Formula & Space group & Functional & Result \\
\hline
La$_{2}$PtSi$_{2}$ & C2/m & r²SCAN & total spin moment (SOC included) 0.29 μB per formula unit \\
Sc$_{4}$CoRu$_{2}$In & R-3m & r²SCAN & E$_{f}$ -0.49 eV atom⁻¹ \\
CaInSe$_{2}$ & P4/mmm & r²SCAN+rVV10 & average net Bader charge per Ca atom 1.50 e; average net Bader charge per In atom 0.87 e; average net Bader charge per Se atom -1.19 e \\
Fe2Co8Rh & C2/m & r²SCAN & V/N 11.4 Å³ per atom \\
ThCoSiC & P4/nmm & r²SCAN & absolute value of eQV_zz/h at the cobalt nucleus 19.0 MHz; highest ν$_{NQR}$(Co) 4.07 MHz; silicon electric field gradient (V$_{zz}$) -1.60 ×10²¹ V/m²; electric field gradient asymmetry η at the silicon nucleus 0.00; carbon electric field gradient (V$_{zz}$) -0.13 ×10²¹ V/m²; electric field gradient asymmetry η at the carbon nucleus 0.00 \\
LiSr2AlSi2 & Ibam & r²SCAN & mean Li Bader volume 3.7 Å^3; mean Sr Bader volume 21.4 Å^3; mean Al Bader volume 10.1 Å^3; mean Si Bader volume 43.3 Å^3 \\
V$_{6}$PdGa & Pm-3 & r²SCAN & unscreened plasma frequency 2.20 eV; square root of the mean-square Fermi velocity 1.62 ×10⁵ m/s; product of resistivity and mean free path 18.5 ×10⁻¹⁶ Ω m² \\
Sc$_{3}$Pd$_{12}$Ga & P4/mmm & r²SCAN & interband contribution to ε$_{2}$ at 3 eV 14; interband contribution to ε$_{2}$ at 5 eV 7.3 \\
Ba$_{2}$AuO$_{2}$Br & R-3m & r²SCAN+rVV10 & E$_{f}$ -2.21 eV atom⁻¹ \\
Mg2Ir5B2As & P4/mbm & r²SCAN & calculated E$_{gap}$ 0.00 eV \\
MgRhPdGe & F-43m & r²SCAN & electron occupation of the 4p subshell per germanium atom 3.1; normalized first moment of the occupied Ge 4p projected density of states about E$_{F}$ -4.48 eV \\
Sr$_{2}$RuPdN & P4/mmm & r²SCAN & strontium 4d density of states at the Fermi energy per eV per strontium atom 0.40; ruthenium 4d density of states at the Fermi energy per eV per ruthenium atom 1.07; palladium 4d density of states at the Fermi energy per eV per palladium atom 0.28; nitrogen 2p density of states at the Fermi energy per eV per nitrogen atom 0.21 \\
K$_{4}$(H$_{2}$P$_{2}$O$_{7}$)$_{2}$·H$_{2}$O & C2/c & r²SCAN shifted to the HSE06 gap & n(0) 1.50; ion-clamped dielectric constant 2.24; n at 589 nm 1.51; birefringence in the long-wavelength limit 0.027; optical birefringence at 589 nm 0.027; Abbe number 85 \\
ZrMn$_{6}$Ga$_{2}$Sn$_{4}$ & P6/mmm & r²SCAN & zirconium electric field gradient (V$_{zz}$) 0.90 ×10²¹ V/m²; electric field gradient asymmetry η at the zirconium nucleus 0.00; absolute value of eQV_zz/h at the zirconium nucleus 3.84 MHz; highest ν$_{NQR}$(Zr) 1.15 MHz; manganese electric field gradient (V$_{zz}$) -3.18 ×10²¹ V/m²; electric field gradient asymmetry η at the manganese nucleus 0.03 \\
CaAg$_{5}$In$_{2}$ & Immm & r²SCAN & density of states at the Fermi level 0.40 per eV per atom \\
K$_{2}$CaThF$_{8}$ & I-4m2 & r²SCAN & E$_{f}$ -3.95 eV atom⁻¹ \\
KAgSbSe3 & P21/m & r²SCAN+rVV10 & density of states at the Fermi level 0.58 per eV per atom \\
HfFeAl$_{3}$ & Pnma & r²SCAN & E$_{f}$ -0.27 eV atom⁻¹ \\
Ba2Mg3Ga2 & C2/m & r²SCAN & absolute value of eQV_zz/h at the gallium nucleus 15.7 MHz; highest ν$_{NQR}$(Ga) 7.87 MHz \\
AuSnAs$_{2}$ & C2/m & r²SCAN & E$_{f}$ -0.06 eV atom⁻¹ \\
TlFe(AsO4)2 & I-4m2 & r²SCAN+U & thallium electric field gradient (V$_{zz}$) 5.91 ×10²¹ V/m²; electric field gradient asymmetry η at the thallium nucleus 0.00; iron electric field gradient (V$_{zz}$) -1.51 ×10²¹ V/m²; electric field gradient asymmetry η at the iron nucleus 0.01 \\
Sc$_{6}$Ga$_{2}$C & Fm-3m & r²SCAN & site-projected magnetic moment of Sc 0.09 μ_B; site-projected magnetic moment of C -0.05 μ_B \\
La$_{3}$Co$_{2}$Ge$_{4}$ & C2/m & r²SCAN & electron occupation of the 5d subshell per lanthanum atom 2.2; normalized first moment of the occupied La 5d projected density of states about E$_{F}$ -2.43 eV; electron occupation of the 4f subshell per lanthanum atom 0.2; normalized first moment of the occupied La 4f projected density of states about E$_{F}$ -1.60 eV; electron occupation of the 3d subshell per cobalt atom 7.8; normalized first moment of the occupied Co 3d projected density of states about E$_{F}$ -2.08 eV \\
Sr$_{4}$PdIn$_{3}$ & Pmm2 & r²SCAN & strontium 4d density of states at the Fermi energy per eV per strontium atom 0.39; palladium 4d density of states at the Fermi energy per eV per palladium atom 0.15; indium 5s density of states at the Fermi energy per eV per indium atom 0.026; indium 5p density of states at the Fermi energy per eV per indium atom 0.69 \\